First-principles data

When WCo3 (P4/mmm) is calculated with DFT-LDA (remark: doubtful: it includes the strain energy of another functional's geometry), the enthalpy of formation is 0.07 eV per atom.